Simulation summary

At the r2SCAN+rVV10 level, monoclinic Ba₁₂Pt₂Bi₅ in C2/m shows a DOS at E_F with SOC of 0.20 per eV per atom.
According to r2SCAN+rVV10, monoclinic Rb₂MoO₂S₂ in C2/c (absolute temperature 300 K) has a percentage share of four-phonon interactions in the scattering of heat-conducting phonons of 13 and a Wigner coherence term as a percentage of total κ_L of 13.